Compound & Case & Method & Remark & Result \\
\hline
the aqueous oxidation of the Ge-Si bond of Ge(OSiH3)3-SiH3 (a cluster model of SiGe under its native oxide) by peracetic acid & 3 further explicit waters, etchant at 1 mol/L, an alternative to the lowest path found, multistep oxidation & PBE0-D3(BJ)/SMD//B3LYP-D4 & this method missed its lab check; ωB97M-V's barriers for Ge and SiGe are far above those from measured etch rates & maximum Gibbs energy rise from the reactants or any minimum to a later transition state at 25 °C 60.6 kJ/mol \\
GaAs (gallium arsenide) & Vac_As–Zn_Ga center, charge +1, spin 1/2, about Cs symmetry, nucleus: As with 4 Ga at 2.45 to 2.46 Å, 6.19 Å from the atom with the most spin & r²SCAN on HSE06 geometries & this charge is never the stable one; the isotropic part lacks core polarization; in a test radical the isotropic part was over 25% off the all-electron value & isotropic part of the ⁷⁵As hyperfine interaction 28.7 MHz; ⁷⁵As anisotropic HFCC (A∥ − A_iso)/2 4.69 MHz \\
fluorinated α-Al2O3 (0001) surface with an F coverage of 10.2 nm⁻² & reaction AlBr* + F* + SiBr4(g) → AlBr2* + SiFBr3(g) at a top Al atom (originally bonded to 3 F and 3 O), in a rebuilt form of the surface, 1.37 nm² cell & HSE06-D3(BJ)//r²SCAN+rVV10 & not checked against measurements; the surface has many rebuilt forms, and lower ones may exist & reaction energy for uptake of the ligand -0.15 eV \\
rearranged a-Si3N4 slab with NH2 and NH species & one impact of a neutral 25 eV H atom, incident along the normal, on a line that passes 1.12 Å from N 4.2 Å below the top and 0.41 Å from Si 5.2 Å below the top, slab at 0 K, depths below the host's highest atom, negative above it & r²SCAN molecular dynamics & the slab is thin for this impact; one trajectory, not a mean; a learned potential made the glass & instantaneous depth of the bombarding particle 33.6 fs into the trajectory 11.62 Å \\